DFT results

| compound | symmetry | case | method | remark | rigid decohesion energy at an opening of 1.05 Å [J m-2] | rigid decohesion energy at an opening of 1.4 Å [J m-2] | rigid decohesion energy at an opening of 1.9 Å [J m-2] | rigid decohesion energy at an opening of 2.6 Å [J m-2] | rigid decohesion energy at an opening of 3.6 Å [J m-2] | unrelaxed cleavage energy at full separation [J m-2] |
|---|---|---|---|---|---|---|---|---|---|---|
| tetragonal copper dialuminide (CuAl2) | I4/mcm | mode I cleavage on (100), C16 structure, cleavage through an atomic plane whose atoms are apportioned to both fragments, Al termination on both faces | r2SCAN | this cut was chosen for its relaxed work, and a flat one may break fewer bonds | 1.614 | 2.114 | 2.578 | 2.957 | 3.192 | 3.314 |